Compound	Symmetry	System	Theory	Remark	Result
Sc3Ru2Co	Cmmm	-	PET-OMat-S (machine-learned potential)	-	Hill shear modulus 47.82 GPa; VRH-averaged elastic modulus E 127.4 GPa; Poisson's ratio (Voigt–Reuss–Hill average) 0.332; polycrystalline longitudinal sound velocity 5.294 km/s; polycrystalline transverse sound velocity 2.655 km/s; Debye temperature from elastic wave velocities 350.7 K
Ta2MoWN2	P4mm	1 + 1 superlattice	PET-OMat-S (machine-learned potential)	-	Hill shear modulus 158.8 GPa; VRH-averaged elastic modulus E 406.7 GPa; largest normal-mode wavenumber at the simulation cell's Brillouin-zone center 604.6 cm⁻¹; Poisson's ratio (Voigt–Reuss–Hill average) 0.281; polycrystalline longitudinal sound velocity 5.949 km/s; polycrystalline transverse sound velocity 3.285 km/s
AgAuIn4	No. 164	(2,2) superlattice	PET-OMAD-S (machine-learned potential)	-	Hill shear modulus 12.37 GPa; VRH-averaged elastic modulus E 34.60 GPa; Poisson's ratio (Voigt–Reuss–Hill average) 0.398; polycrystalline longitudinal sound velocity 2.770 km/s; polycrystalline transverse sound velocity 1.139 km/s; Debye temperature from elastic wave velocities 136.6 K
HgInGaS4	No. 3	(2,2) superlattice	PET-OMat-S (machine-learned potential)	-	Hill shear modulus 18.09 GPa; VRH-averaged elastic modulus E 45.50 GPa; Poisson's ratio (Voigt–Reuss–Hill average) 0.258; polycrystalline longitudinal sound velocity 3.402 km/s; polycrystalline transverse sound velocity 1.944 km/s; Debye temperature from elastic wave velocities 218.6 K
Zn4SSeTe2	No. 82	-	PET-MAD-S 1.6+D3(BJ) (machine-learned potential)	-	Hill shear modulus 27.38 GPa; VRH-averaged elastic modulus E 70.96 GPa; C11 80.88 GPa; C12 46.14 GPa; C13 46.58 GPa; C33 80.98 GPa
ZrScCu4Ag6	Pmm2	1 + 1 superlattice	MACE-MPA-0 (machine-learned potential)	-	Hill shear modulus 43.96 GPa; VRH-averaged elastic modulus E 115.8 GPa; Poisson's ratio (Voigt–Reuss–Hill average) 0.317; polycrystalline longitudinal sound velocity 4.361 km/s; polycrystalline transverse sound velocity 2.258 km/s; Debye temperature from elastic wave velocities 294.7 K
FeCo2Ni2	No. 83	(1,1) superlattice	MEAM (force field)	-	Hill shear modulus 86.04 GPa; VRH-averaged elastic modulus E 226.5 GPa; Poisson's ratio (Voigt–Reuss–Hill average) 0.316; polycrystalline longitudinal sound velocity 6.093 km/s; polycrystalline transverse sound velocity 3.159 km/s; Debye temperature from elastic wave velocities 470.3 K
Ni4CuAgPb2	No. 11	(2,2) superlattice	MACE-MPA-0 (machine-learned potential)	doubtful	Hill shear modulus 24.00 GPa; VRH-averaged elastic modulus E 66.74 GPa; Poisson's ratio (Voigt–Reuss–Hill average) 0.390; polycrystalline longitudinal sound velocity 3.433 km/s; polycrystalline transverse sound velocity 1.456 km/s; Debye temperature from elastic wave velocities 198.5 K
BaSrO2	No. 164	(2,2) superlattice	DFT (PBEsol)	-	Hill shear modulus 37.76 GPa; VRH-averaged elastic modulus E 98.27 GPa; Poisson's ratio (Voigt–Reuss–Hill average) 0.301; polycrystalline longitudinal sound velocity 4.756 km/s; polycrystalline transverse sound velocity 2.536 km/s; Debye temperature from elastic wave velocities 320.8 K
TaMoRh2	No. 123	(1,1) superlattice	SevenNet-l3i5 (machine-learned potential)	-	Hill shear modulus 57.33 GPa; VRH-averaged elastic modulus E 160.9 GPa; C11 386.0 GPa; C12 196.9 GPa; C13 239.0 GPa; C33 362.1 GPa
LaMnGa	No. 129	-	SevenNet-l3i5 (machine-learned potential)	-	Hill shear modulus 13.01 GPa; VRH-averaged elastic modulus E 35.45 GPa; C11 58.86 GPa; C12 23.02 GPa; C13 46.06 GPa; C33 69.50 GPa
RbHSO3	No. 2	-	MACE-MPA-0+D3(BJ) (machine-learned potential)	-	Hill shear modulus 12.43 GPa; VRH-averaged elastic modulus E 31.44 GPa; largest normal-mode wavenumber at the simulation cell's Brillouin-zone center 2977 cm⁻¹; Poisson's ratio (Voigt–Reuss–Hill average) 0.264; polycrystalline longitudinal sound velocity 3.595 km/s; polycrystalline transverse sound velocity 2.035 km/s